Task: estimate the PBEsol result for RuZr2 [I4/mmm].
Answer: resistivity times mean free path, ρλ (mean over directions) 9.562 10⁻¹⁶ Ω m², resistivity times mean free path, ρλ (in the basal plane) 7.684 10⁻¹⁶ Ω m², resistivity times mean free path, ρλ (along c) 18.70 10⁻¹⁶ Ω m², Poisson's ratio (Hill average) 0.309, longitudinal speed of sound in a polycrystal 5.284 km/s and transverse speed of sound in a polycrystal 2.777 km/s

Q: What does PBEsol give for MgSr2Ba [P4mm]?
A: The resistivity times mean free path, ρλ (mean over directions) is 28.72 10⁻¹⁶ Ω m², the resistivity times mean free path, ρλ (in the basal plane) is 27.31 10⁻¹⁶ Ω m², the resistivity times mean free path, ρλ (along c) is 32.01 10⁻¹⁶ Ω m², the Poisson's ratio (Hill average) is 0.247, the longitudinal speed of sound in a polycrystal is 2.894 km/s and the transverse speed of sound in a polycrystal is 1.677 km/s.

Task: estimate the PBEsol result for SnNiPdTi [F-43m].
Answer: resistivity times mean free path, ρλ (mean over directions) 13.76 10⁻¹⁶ Ω m²

Task: estimate the PBEsol result for VCuAl2 [P4/mmm].
Answer: resistivity times mean free path, ρλ (mean over directions) 15.75 10⁻¹⁶ Ω m², resistivity times mean free path, ρλ (in the basal plane) 17.40 10⁻¹⁶ Ω m², resistivity times mean free path, ρλ (along c) 13.25 10⁻¹⁶ Ω m², Poisson's ratio (Hill average) 0.241, longitudinal speed of sound in a polycrystal 7.102 km/s and transverse speed of sound in a polycrystal 4.146 km/s

Q: What does PBEsol give for OsY [P63/mmc]?
A: The resistivity times mean free path, ρλ (mean over directions) is 14.88 10⁻¹⁶ Ω m², the resistivity times mean free path, ρλ (in the basal plane) is 43.43 10⁻¹⁶ Ω m², the resistivity times mean free path, ρλ (along c) is 6.428 10⁻¹⁶ Ω m², the Poisson's ratio (Hill average) is 0.326, the longitudinal speed of sound in a polycrystal is 4.315 km/s and the transverse speed of sound in a polycrystal is 2.195 km/s.

Task: estimate the PBEsol result for InAg2Au [Pmmm].
Answer: resistivity times mean free path, ρλ (mean over directions) 9.216 10⁻¹⁶ Ω m², resistivity times mean free path, ρλ (in the basal plane) 8.823 10⁻¹⁶ Ω m², resistivity times mean free path, ρλ (along c) 10.12 10⁻¹⁶ Ω m² and Poisson's ratio (Hill average) 0.397

Q: What does PBEsol give for CuCdSr2 [R3m]?
A: The resistivity times mean free path, ρλ (mean over directions) is 17.27 10⁻¹⁶ Ω m², the resistivity times mean free path, ρλ (in the basal plane) is 16.07 10⁻¹⁶ Ω m², the resistivity times mean free path, ρλ (along c) is 20.28 10⁻¹⁶ Ω m², the Poisson's ratio (Hill average) is 0.342, the longitudinal speed of sound in a polycrystal is 2.726 km/s and the transverse speed of sound in a polycrystal is 1.337 km/s.

Q: What does PBEsol give for Al2GaTi [I4/mmm]?
A: The resistivity times mean free path, ρλ (mean over directions) is 14.18 10⁻¹⁶ Ω m², the resistivity times mean free path, ρλ (in the basal plane) is 13.58 10⁻¹⁶ Ω m², the resistivity times mean free path, ρλ (along c) is 15.56 10⁻¹⁶ Ω m², the Poisson's ratio (Hill average) is 0.190, the longitudinal speed of sound in a polycrystal is 7.072 km/s and the transverse speed of sound in a polycrystal is 4.375 km/s.